Simulation summary

Q: What does MACE-MPA-0 (machine-learned potential) give for V_O^0 (next to 3 Al and 1 Zn) in Al3 In1 O8 Zn2 (space group R-3m) (28-atom cell, chemical potentials of the pure elements)?
A: The ΔEf is 6.2 eV.

Q: What does r2SCAN meta-GGA give for Ru_Ti in L12 titanium trialuminide (x_Ru = 25%)?
A: The density of states N(E) averaged over approximately EF ± 0.4 eV is 0.486 states/eV per atom.